{"compound": "low-density a-InGaZnO4 (ρ = 5.53 g/cm³)", "system": "In atom (bonded to 5 O; 3.82 Å from the defect) at an O vacancy (charge +2; the missing O was bonded to 2 In and 1 Ga; nearest metals In at 2.4 Å, In at 2.5 Å, Ga at 2.9 Å, Ga at 3.0 Å and Zn at 3.1 Å)", "method": "r2SCAN", "remark": "not checked against measurements; a learned potential made the glass; without the cell's charged background, about 0.2 eV higher per unit of positive charge; with the core hole its sign may differ", "In 1s XPS binding energy shift (initial-state approximation) referenced to the mean of all In sites in the defect-free film [eV]": 0.15, "In 1s binding energy shift without final-state effects, relative to the same atom in the absence of the defect [eV]": 0.17}